Relaxed structures from a DFT study of the etch step *OH + *OH → *O + H2O(g) (H2O forming from OH and a neighbouring OH; once the site has reacted with 2 HF) on bare rutile SnO2(110)

They can include metastable forms, forms that only their symmetry keeps from distorting, and reference structures, such as a clean host or a free molecule. Many lattices were held, and may come from another functional. Learned potentials proposed many of the starting structures, and made any amorphous part.

A slab (2 F, 95 O and 48 Sn atoms), relaxed in r2SCAN+rVV10 with the first 72 atoms held:
145
Lattice="11.7086 0 0 4.0184 10.9974 0 0 0 27.5" pbc="T T F"
O 7.163 0.916 6
O 9.784 2.749 6
O 12.405 4.582 6
O 3.318 6.415 6
O 5.939 8.248 6
O 8.56 10.081 6
Sn 5.852 0 7.164
Sn 8.473 1.833 7.164
Sn 11.095 3.666 7.164
Sn 13.716 5.498 7.164
Sn 4.628 7.331 7.164
Sn 7.25 9.164 7.164
O 9.682 0.104 7.285
O 4.644 1.728 7.286
O 12.303 1.937 7.285
O 7.265 3.561 7.286
O 3.216 3.77 7.285
O 9.886 5.394 7.286
O 5.837 5.603 7.285
O 12.507 7.226 7.286
O 8.458 7.436 7.285
O 3.42 9.059 7.286
O 11.079 9.269 7.285
O 6.041 10.892 7.286
Sn 11.706 0 7.57
Sn 2.619 1.833 7.57
Sn 5.24 3.666 7.57
Sn 7.861 5.498 7.57
Sn 10.482 7.331 7.57
Sn 13.104 9.164 7.57
O 7.163 0.916 8.616
O 9.784 2.749 8.616
O 12.405 4.582 8.616
O 3.318 6.415 8.616
O 5.939 8.248 8.616
O 8.56 10.08 8.616
O 11.706 0 9.556
O 2.619 1.833 9.556
O 5.24 3.666 9.556
O 7.861 5.499 9.556
O 10.482 7.332 9.556
O 13.103 9.165 9.556
Sn 7.163 0.916 10.634
Sn 9.784 2.749 10.634
Sn 12.405 4.582 10.634
Sn 3.317 6.415 10.634
Sn 5.939 8.248 10.634
Sn 8.56 10.081 10.634
O 9.226 0.756 10.745
O 5.099 1.077 10.744
O 11.847 2.589 10.745
O 7.72 2.91 10.744
O 2.76 4.421 10.745
O 10.341 4.743 10.744
O 5.381 6.254 10.745
O 12.962 6.576 10.744
O 8.002 8.087 10.745
O 3.875 8.409 10.744
O 10.623 9.92 10.745
O 6.496 10.242 10.744
Sn 1.308 0.916 10.898
Sn 3.929 2.749 10.898
Sn 6.551 4.582 10.898
Sn 9.172 6.415 10.898
Sn 11.793 8.248 10.898
Sn 14.414 10.081 10.898
O 11.706 0 12.166
O 2.619 1.833 12.166
O 5.24 3.666 12.166
O 7.861 5.498 12.166
O 10.482 7.331 12.166
O 13.104 9.164 12.166
O 7.194 0.923 12.727
O 9.791 2.738 12.748
O 12.388 4.555 12.727
O 3.312 6.429 12.718
O 5.93 8.26 12.723
O 8.548 10.09 12.718
Sn 5.858 0.007 13.972
Sn 13.707 5.495 13.971
Sn 4.626 7.331 13.994
Sn 7.25 9.165 13.995
O 4.688 1.677 14.12
Sn 8.488 1.847 14.056
Sn 11.075 3.656 14.056
O 3.181 3.832 14.125
O 5.793 5.664 14.135
O 12.54 7.168 14.12
O 8.416 7.498 14.135
O 11.033 9.323 14.124
O 9.653 0.151 14.188
Sn 2.631 1.841 14.226
O 12.269 1.98 14.188
O 7.299 3.512 14.155
O 9.92 5.345 14.155
O 3.46 9.011 14.169
Sn 13.092 9.156 14.226
O 6.073 10.838 14.169
Sn 11.706 0.001 14.25
Sn 5.242 3.67 14.257
Sn 7.859 5.501 14.258
Sn 10.478 7.332 14.257
O 7.141 0.896 15.326
O 12.43 4.596 15.326
O 3.31 6.424 15.335
O 5.936 8.251 15.338
O 8.554 10.091 15.335
O 9.782 2.751 15.425
O 2.696 1.831 16.239
O 13.078 9.092 16.239
O 5.213 3.69 16.281
O 7.828 5.546 16.277
O 10.468 7.365 16.28
O 4.042 10.96 16.328
Sn 7.163 0.908 17.314
Sn 12.412 4.579 17.313
Sn 3.311 6.424 17.324
Sn 5.948 8.233 17.321
Sn 8.552 10.09 17.324
O 9.187 0.748 17.476
O 11.868 2.622 17.475
O 7.705 2.833 17.51
Sn 9.778 2.758 17.526
O 10.418 4.73 17.509
Sn 1.369 0.977 17.59
O 5.128 1.019 17.626
O 2.725 4.478 17.616
O 5.324 6.318 17.633
O 13.005 6.528 17.625
O 7.961 8.162 17.632
O 3.917 8.393 17.628
O 10.581 9.972 17.616
Sn 14.336 10.044 17.59
O 6.494 10.196 17.629
Sn 6.559 4.567 17.73
Sn 9.183 6.402 17.731
Sn 3.948 2.765 17.753
Sn 11.771 8.235 17.753
F 11.692 0.019 18.86
O 2.605 1.807 18.877
O 5.237 3.688 18.923
O 7.86 5.5 18.891
O 10.463 7.34 18.923
O 13.131 9.169 18.877
F 9.845 2.667 19.448

A slab (2 F, 95 O and 48 Sn atoms), relaxed in r2SCAN+rVV10 with the first 72 atoms held:
145
Lattice="11.7086 0 0 4.0184 10.9974 0 0 0 27.5" pbc="T T F"
O 7.163 0.916 6
O 9.784 2.749 6
O 12.405 4.582 6
O 3.318 6.415 6
O 5.939 8.248 6
O 8.56 10.081 6
Sn 5.852 0 7.164
Sn 8.473 1.833 7.164
Sn 11.095 3.666 7.164
Sn 13.716 5.498 7.164
Sn 4.628 7.331 7.164
Sn 7.25 9.164 7.164
O 9.682 0.104 7.285
O 4.644 1.728 7.286
O 12.303 1.937 7.285
O 7.265 3.561 7.286
O 3.216 3.77 7.285
O 9.886 5.394 7.286
O 5.837 5.603 7.285
O 12.507 7.226 7.286
O 8.458 7.436 7.285
O 3.42 9.059 7.286
O 11.079 9.269 7.285
O 6.041 10.892 7.286
Sn 11.706 0 7.57
Sn 2.619 1.833 7.57
Sn 5.24 3.666 7.57
Sn 7.861 5.498 7.57
Sn 10.482 7.331 7.57
Sn 13.104 9.164 7.57
O 7.163 0.916 8.616
O 9.784 2.749 8.616
O 12.405 4.582 8.616
O 3.318 6.415 8.616
O 5.939 8.248 8.616
O 8.56 10.08 8.616
O 11.706 0 9.556
O 2.619 1.833 9.556
O 5.24 3.666 9.556
O 7.861 5.499 9.556
O 10.482 7.332 9.556
O 13.103 9.165 9.556
Sn 7.163 0.916 10.634
Sn 9.784 2.749 10.634
Sn 12.405 4.582 10.634
Sn 3.317 6.415 10.634
Sn 5.939 8.248 10.634
Sn 8.56 10.081 10.634
O 9.226 0.756 10.745
O 5.099 1.077 10.744
O 11.847 2.589 10.745
O 7.72 2.91 10.744
O 2.76 4.421 10.745
O 10.341 4.743 10.744
O 5.381 6.254 10.745
O 12.962 6.576 10.744
O 8.002 8.087 10.745
O 3.875 8.409 10.744
O 10.623 9.92 10.745
O 6.496 10.242 10.744
Sn 1.308 0.916 10.898
Sn 3.929 2.749 10.898
Sn 6.551 4.582 10.898
Sn 9.172 6.415 10.898
Sn 11.793 8.248 10.898
Sn 14.414 10.081 10.898
O 11.706 0 12.166
O 2.619 1.833 12.166
O 5.24 3.666 12.166
O 7.861 5.498 12.166
O 10.482 7.331 12.166
O 13.104 9.164 12.166
O 7.155 0.928 12.719
O 9.792 2.739 12.726
O 12.41 4.569 12.717
O 3.346 6.42 12.727
O 5.932 8.26 12.749
O 8.529 10.077 12.727
Sn 8.472 1.832 14
Sn 11.094 3.666 13.996
Sn 2.014 5.505 13.968
Sn 9.863 10.993 13.97
O 9.633 0.16 14.126
O 7.311 3.505 14.127
O 9.929 5.335 14.135
O 5.806 5.659 14.147
O 12.546 7.17 14.13
Sn 4.644 7.344 14.061
O 3.447 9.004 14.148
Sn 7.233 9.151 14.056
O 11.037 9.325 14.131
O 4.674 1.677 14.163
Sn 2.619 1.835 14.244
O 12.272 1.995 14.168
Sn 5.25 3.672 14.226
O 3.176 3.817 14.165
O 8.424 7.488 14.155
O 6.076 10.853 14.189
Sn 15.714 10.991 14.23
Sn 7.866 5.501 14.262
Sn 10.485 7.331 14.252
Sn 13.096 9.163 14.258
O 7.151 0.92 15.337
O 9.792 2.743 15.35
O 12.411 4.582 15.327
O 3.296 6.385 15.328
O 8.58 10.104 15.322
O 5.934 8.26 15.432
O 11.638 0.018 16.239
O 5.29 3.654 16.238
O 2.61 1.871 16.325
O 7.895 5.458 16.282
O 10.519 7.304 16.273
O 13.062 9.185 16.281
Sn 7.16 0.925 17.326
Sn 9.79 2.738 17.34
Sn 12.393 4.596 17.31
Sn 3.321 6.408 17.316
Sn 8.57 10.071 17.304
O 5.316 6.253 17.505
O 8.011 8.154 17.483
O 3.854 8.348 17.489
Sn 5.934 8.251 17.54
O 6.57 10.275 17.525
O 9.191 0.807 17.63
Sn 1.255 0.861 17.589
O 5.107 1.036 17.621
O 11.851 2.635 17.63
Sn 3.993 2.796 17.598
O 7.755 2.855 17.631
O 2.71 4.435 17.627
O 10.383 4.669 17.634
O 13.012 6.508 17.625
O 10.586 9.997 17.629
Sn 6.559 4.607 17.75
Sn 9.167 6.433 17.727
Sn 11.791 8.247 17.735
Sn 14.401 10.048 17.75
O 0.019 0.018 18.863
F 2.618 1.842 18.879
O 5.223 3.637 18.88
O 7.874 5.506 18.909
O 10.493 7.319 18.901
O 13.083 9.165 18.923
F 5.941 8.273 19.461
